Calculated properties

Calculations on Sn substituting for Bi in Ti2Bi (I4/mmm) (1 in 10) with r2SCAN meta-GGA yield a substitution energy of -0.29 eV.

With r²SCAN+rVV10, we obtain for an In dopant on an Al site (next to 4 Al and 8 Ta) in Ta5Al3 (No. 65) (1 in 12) a substitution energy of 0.86 eV.

Calculations on a Co dopant on a Ni site in LaRh2NiB (No. 10) (1 in 6) with SOGGA (remark: doubtful: it includes the strain energy of another functional's geometry) yield a substitution energy of 0.25 eV.

With PET-OMat-S (machine-learned potential), we obtain for an In dopant on a Mg site in MgCu2Zn4 (No. 139) (1 in 4) a substitution energy of 0.77 eV.

With r2SCAN meta-GGA, we obtain for a Zr dopant on a Sr site (13-fold site) in ordered Ba0.5Sr1.5Zn (No. 99) (1 in 12) a substitution energy of 1.21 eV.

Calculations on V substituting for Cr (site 1 of 2) in Cr3Se4 (P-1) (1 in 12) with r²SCAN+rVV10 (remark: doubtful: it includes the strain energy of another functional's geometry) yield a substitution energy of -0.75 eV.

With GGA-PBEsol, we obtain for Li substituting for Ag (site 1 of 2) in Ag2GaSnSe4 (I-4) (1 in 10) a substitution energy of -1.79 eV.

Calculations on Ni substituting for Mn in V3Mn2Fe (P4/mmm) (1 in 8) with SevenNet-0 (machine-learned potential) yield a substitution energy of 0.27 eV.

Calculations on a Pd dopant on a Rh site in MgZrRh (No. 62) (1 in 8) with optB88-vdW (remark: doubtful: it includes the strain energy of another functional's geometry) yield a substitution energy of 0.13 eV.

With HSE06 hybrid DFT, we obtain for a Si dopant on an Al site in Ta2AlC MAX phase (No. 194) (1 in 8) (remark: doubtful) a substitution energy of 0.44 eV.

Calculations on a W dopant on a Sc site (9-fold site) in Sc6Ru5Sn (No. 12) (1 in 12) with HSE06 hybrid DFT yield a substitution energy of 1.45 eV.

Calculations on a Rh dopant on an Ir site (site 2 of 3) in W2Ir5Pt (No. 38) (1 in 20) with OFR2 (remark: doubtful: it includes the strain energy of another functional's geometry) yield a substitution energy of -0.04 eV.